monoclinic WHfTe4 (Cm, #8) by HSE → DOS near EF (about ±0.4 eV) 0.495 states/eV per atom
Hf2TiSe2Te4, neutral Te vacancy (next to 1 Hf and 2 Ti) in a sheet, 27-atom cell by HSE → DOS near EF (about ±0.4 eV) 0.185 states/eV per atom
Ti3AlC2 (P63/mmc), Cl substituting for C, 1 in 16 by HSE → DOS near EF (about ±0.4 eV) 0.268 states/eV per atom
rhombohedral Ni5O8 (R-3m, #166), F replacing O (3-fold site), 1 in 16 by r²SCAN → DOS near EF (about ±0.4 eV) 0.367 states/eV per atom, DOS spin polarization near EF 45.84 %, total spin moment per cell 8.948 μ_B, largest atomic spin magnetic moment 1.637 μ_B
trigonal Y3Pt2Au3 (P31m, #157), neutral Au interstitial, 24-atom cell by GGA-PBEsol → DOS near EF (about ±0.4 eV) 0.530 states/eV per atom
Ca2MgAu3Al4 (C222), In substituting for Al (site 1 of 3), 1 in 12 by OFR2 → DOS near EF (about ±0.4 eV) 0.490 states/eV per atom
monoclinic La2ScPdO6 (C2/m, #12), neutral H at an interstitial site, 30-atom cell by HSE03 (remark: doubtful: the average over energy may be far from the value at the Fermi level itself, and can even change the other way) → DOS near EF (about ±0.4 eV) 0.163 states/eV per atom
triclinic Ti6Cr2C3N5 (P1, #1), neutral C vacancy (site 2 of 3), 32-atom cell by vdW-DF2 → DOS near EF (about ±0.4 eV) 0.412 states/eV per atom, DOS spin polarization near EF -7.31 %, total spin moment per cell 7.147 μ_B, largest atomic spin magnetic moment 2.052 μ_B
orthorhombic Ta4Ga2N (Pbam, #55), neutral Ta vacancy (15-fold site), 28-atom cell by vdW-DF-C09 → DOS near EF (about ±0.4 eV) 0.453 states/eV per atom
orthorhombic TiNiCu4Al2 (Pmmm, #47), Ge replacing Al (next to 2 Al, 8 Cu and 2 Ti), under +1% of biaxial strain in the (010) plane ({100} on the underlying tetragonal axes), 12.5% Ge by HSE → DOS near EF (about ±0.4 eV) 0.408 states/eV per atom
AuAg2 (I41/amd), neutral Ag-on-Au antisite, 24-atom cell by r²SCAN → DOS near EF (about ±0.4 eV) 0.285 states/eV per atom
triclinic AuAg4Sn (P-1, #2) by GGA-PBEsol → DOS near EF (about ±0.4 eV) 0.291 states/eV per atom
orthorhombic La2Zn4GaAl3 (C222, #21), Y replacing La, 1 in 6 by HSE → DOS near EF (about ±0.4 eV) 0.247 states/eV per atom
orthorhombic MnAl6 (Cmcm, #63), Cu replacing Mn, 1 in 4 by optB86b-vdW → DOS near EF (about ±0.4 eV) 0.358 states/eV per atom
W2C (Pbcn) by MS2 → DOS near EF (about ±0.4 eV) 0.473 states/eV per atom
orthorhombic CaTi2O4 (Cmcm, #63), Ni replacing Ti, 1 in 12 by r2SCAN+rVV10 → DOS near EF (about ±0.4 eV) 0.340 states/eV per atom, DOS spin polarization near EF 3.87 %, total spin moment per cell 1.941 μ_B, largest atomic spin magnetic moment 1.647 μ_B